According to r²SCAN, an O vacancy in the near-interface region of SiO₂ on polar-face 4H-SiC (3.1 Å into the amorphous SiO2 from interface 1, the Si face, (0001), of 4H-SiC against SiO2, total charge 0, reaction: Si-Si + H2O → Si-OH + H-Si) (remark: one path at one site in one model; a route with other bond changes is lower; more than one step, with one saddle converged; not checked against measurements) has an energy of the transition state relative to the neutral site alone and H2O in the gas of 2.86 eV.
According to r2SCAN+rVV10, regular network In-O bond near the interface of a-InGaZn₄O₇ with an a-HfO₂ overlayer (0.7 Å into the amorphous InGaZn4O7 from interface 2, total charge 0, reaction: among the atoms of In-O + H2O, a step that breaks Zn-O, O-Hf, Hf-O, Hf-O and O-H and forms In-O, Zn-O, Hf-O and O-H) (remark: one path at one site in one model; a more direct path may be much lower; not checked against measurements) has an energy of the transition state relative to the neutral site alone and H2O in the gas of -0.23 eV.